First-principles data

gas-phase protolysis Sc(Me-amd)3 + CH3OH → Sc(Me-amd)2(CH3O) + HMe-amd, HMe-amd: N,N'-dimethylacetamidine, Me-amd: N,N'-dimethylacetamidinate
functional: transition-state theory with Eckart tunneling on PW6B95-D3(BJ)//ωB97X-D3(BJ)
remark: the same calculation in ωB97M-V missed its lab check on rates; overstated, as the saddle lies below the reactants
common logarithm of the high-pressure limiting rate coefficient in cm³ molecule⁻¹ s⁻¹ at 100 °C: -10.4
common logarithm of the high-pressure limiting rate coefficient in cm³ molecule⁻¹ s⁻¹ at 200 °C: -11.5
common logarithm of the high-pressure limiting rate coefficient in cm³ molecule⁻¹ s⁻¹ at 300 °C: -12.2
common logarithm of the high-pressure limiting rate coefficient in cm³ molecule⁻¹ s⁻¹ at 400 °C: -12.7